Calculated properties

formula; space group; system; functional; remark; result
YZrSb; P4/nmm; -; DFT (PBEsol); -; lowest optical phonon at the zone centre (negative if imaginary) 88.61 cm⁻¹
NaBa4AgC2O10; I-42m; at 12 GPa; DFT (PBEsol); -; "lowest optical phonon at the zone centre (negative if imaginary) -32.17 cm⁻¹; mean electronic relative permittivity 3.982; long-wavelength refractive index (mean over directions) 1.996; birefringence (extraordinary less ordinary index) -0.048"
orthorhombic BaGeF4; Amm2, no. 38; -; DFT (PBEsol); -; "lowest optical phonon at the zone centre (negative if imaginary) 72.64 cm⁻¹; mean electronic relative permittivity 2.668; long-wavelength refractive index (mean over directions) 1.633"
delafossite AgInO2; -; -; DFT (LDA); -; lowest optical phonon at the zone centre (negative if imaginary) 79.71 cm⁻¹
orthorhombic Ta4CN3; Cmm2, no. 35; -; PET-OMat-S (machine-learned potential); -; lowest optical phonon at the zone centre (negative if imaginary) 152.9 cm⁻¹
orthorhombic Au3Ag intermetallic; Pmm2, no. 25; -; DFT (PBEsol); -; lowest optical phonon at the zone centre (negative if imaginary) 47.55 cm⁻¹
cubic Cs2NaAlF6; -; -; DFT (r2SCAN); -; lowest optical phonon at the zone centre (negative if imaginary) 87.28 cm⁻¹
spinel MgV2O4; -; +2% (001) biaxial strain; MACE-MPA-0 (machine-learned potential); not the ground state; lowest optical phonon at the zone centre (negative if imaginary) 38.01 cm⁻¹